With SevenNet-0 (machine-learned potential), we obtain for FeCoPdNi (Pmmm) a bulk modulus of 140 GPa.
With GFN1-xTB (tight binding), we obtain for a two-dimensional crystal of W3MoS7Te (strained -2.4% along both in-plane axes) a computed smallest direct gap of 1.882 eV.
With PET-OMat-S (machine-learned potential), we obtain for NbNiCo2 (P4/mmm) an elastic constant C44 of 136.9 GPa, a Poisson's ratio (Hill average) of 0.273, a longitudinal speed of sound in a polycrystal of 6.174 km/s, a transverse speed of sound in a polycrystal of 3.450 km/s and an elastic Debye temperature of 496.8 K.
With GGA-PBEsol, we obtain for AlN (uniaxial strain ε = -1% along [0001]) a mean transverse strain of 0.215 %.
Calculations on GaAlAsSb (Pmm2) with GGA-PBE (remark: doubtful: the gap is so narrow that the bands may be crossed or inverted) yield a computed band gap of 0.12 eV.
Calculations on LuTiSeO6 (P312) with r²SCAN (remark: doubtful: the average over energy may be far from the value at the Fermi level itself, and can even change the other way) yield a density of states within about 0.2 eV of the Fermi level of 0.494 states/eV per atom.
With GGA-PBE, we obtain for Nb2CN (R-3m) (uniaxial ε_[0001] = +1.6%, ε⊥ = 0) a lowest optical phonon at the zone centre (negative if imaginary) of 154.9 cm⁻¹.
With GGA-PBEsol, we obtain for Hg2SeTe (R-3m) a density of states within about 0.2 eV of the Fermi level of 0.600 states/eV per atom and a mean Fermi velocity of 6.261 10⁵ m/s.
Calculations on a sheet of Sb2SeTe2 with HSE06@PBE (remark: doubtful) yield an electron affinity of 4.36 eV.
Calculations on CuMnO2 (P-1) ((001) biaxial strain, ε∥ = +4.5%, ε⊥ = 0) with MACE-MPA-0 (machine-learned potential) yield an energy relative to the unstrained cell of 29.39 meV/atom and a mean in-plane stress, positive in tension of 7.954 GPa.
Calculations on TaNbMo2Ni12 (Pmm2) with LDA yield a density of states within about 0.4 eV of the Fermi level of 0.684 states/eV per atom.
Calculations on Ag2CuSn (P3m1) with GGA-PBEsol yield a computed band gap of 0.00 eV.